Computed values

According to r2SCAN+rVV10, Rh(CO2)(CO3) (P3) has a magnetic moment of 0.0 μB/atom. At the r²SCAN level, KNaBaSrIr6Ge6 (P4mm, No. 99) shows a magnetic moment of 0.0 μB/atom. At the vdW-DF3-opt2 level, AcBiOTeS (P4/nmm, No. 129) shows a magnetic moment of 0.0 μB/atom. At the r²SCAN level, La2In3N5 (P21, No. 4) shows a magnetic moment of 0.0 μB/atom. According to r²SCAN, TiNb3Te6 (P6322) has a magnetic moment of 0.1 μB/atom. According to r²SCAN, cuprostibite (dicopper antimonide) has a magnetic moment of 0.0 μB/atom. At the r2SCAN+U level, TiNb3O6 (R-3) shows a magnetic moment of 0.0 μB/atom. According to r²SCAN, Na3Sn (Fm-3m, No. 225) has a magnetic moment of 0.0 μB/atom. According to r²SCAN, TaGaC (Cmce) has a magnetic moment of 0.0 μB/atom. According to r²SCAN, V2W2Cl9 (P1, No. 1) has a magnetic moment of 0.0 μB/atom. According to r²SCAN, Fe2Co5Ga (P4/mmm, No. 123) has a magnetic moment of 1.8 μB/atom. At the GGA-PBEsol level, TiMoC2 (P63/mmc) shows a magnetic moment of 0.0 μB/atom. According to r²SCAN, Ni2Rh2Zn (I4/mmm) (remark: the magnetic order is undecided) has a magnetic moment of 0.6 μB/atom. At the r²SCAN level, SrMo2O7 (P21/c, No. 14) shows a magnetic moment of 0.0 μB/atom. At the r2SCAN+rVV10 level, LaBiSnS5 (I4/mmm, No. 139) shows a magnetic moment of 0.0 μB/atom. At the r2SCAN+U level, NiPd2O3 (Pnma) shows a magnetic moment of 0.0 μB/atom. At the r²SCAN level, SrGeRuO5 (C2/c, No. 15) shows a magnetic moment of 0.0 μB/atom. At the r²SCAN level, VTlH (P4/nmm, No. 129) shows a magnetic moment of 0.0 μB/atom. According to r²SCAN, Mg5CdO6 (C2/m) has a magnetic moment of 0.0 μB/atom. At the r²SCAN level, SrSnO2 (P21/c, No. 14) shows a magnetic moment of 0.0 μB/atom. At the r2SCAN+U level, Fe2Ti2O7 (Cm, No. 8) shows a magnetic moment of 0.0 μB/atom. At the r²SCAN level, Ti3RuGa2Ge3 (Amm2) shows a magnetic moment of 0.1 μB/atom. At the r²SCAN level, CuInSnGeAs4 (Pc) shows a magnetic moment of 0.0 μB/atom. At the r²SCAN level, MgPdCu (Amm2, No. 38) shows a magnetic moment of 0.0 μB/atom. At the r2SCAN+U level, MnIn2GaO6 (P-6m2) (remark: the magnetic order is undecided) shows a magnetic moment of 0.0 μB/atom. At the r2SCAN+U level, Ca2FeTcO6 (R-3, No. 148) shows a magnetic moment of 0.3 μB/atom. According to r²SCAN, titanium borate (TiBO3) (C2/c, No. 15) has a magnetic moment of 0.2 μB/atom. According to r²SCAN, Cs3HSe2O8 (C2/m, No. 12) has a magnetic moment of 0.0 μB/atom. According to r²SCAN, BaZnTi2N4 (P6322) has a magnetic moment of 0.0 μB/atom. According to r²SCAN, InZr3N5 (Pbam) has a magnetic moment of 0.0 μB/atom. At the r²SCAN level, CaTi4O9 (P4/n) shows a magnetic moment of 0.0 μB/atom. According to r2SCAN+U, Ni2InAlO5 (C2/m, No. 12) has a magnetic moment of 0.0 μB/atom.